Crystal & System & Theory & Remark & Energy of the reversed state relative to the start, with the dopants left in place [meV per formula unit] & Spontaneous polarization (half the charge switched along c) [μC/cm²] \\
\hline
Y/Cl co-substituted polar orthorhombic ZrO₂, Y at 3.12% of the cation sublattice and Cl at 1.56% of the anion sublattice & mechanically free, single SQS configuration Zr₃₁YO₆₃Cl, uniform polarization flip, spacer layers turn polar and polar layers turn into spacers & r2SCAN & not checked against measurements & 25.8 & 47.4 \\
orthorhombic Pca2_1 Hf₀.₅Zr₀.₅O₂ doped with Si on 3.12% of the cation sites, with uncompensated vacancies on 3.12% of the O sites & mechanically free, single SQS configuration Zr₁₆Hf₁₅SiO₆₂, uniform polarization flip, spacer layers turn polar and polar layers turn into spacers & PBEsol & not checked against measurements & 18.6 & 53.2 \\
HfO₂ (polar orthorhombic, Pca2_1) with Sr on 3.12% of cation sites and O-site vacancies of which 1.56% of O sites are compensating and 3.12% uncompensated & 0 GPa, one Hf₃₁SrO₆₁ quasirandom supercell, spatially uniform +P to −P switching, tetragonal pathway & r2SCAN & not checked against measurements & 40.5 & 46.7 \\
polar orthorhombic (Pca21) ZrO2 with Ce on 6.25% of the cation sites & (001) film at +3% biaxial strain, one quasi-random Zr30Ce2O64 cell, uniform polarization reversal with the polar and spacer layers swapping roles & r2SCAN+rVV10 & not checked against measurements & 0.0 & 37.7 \\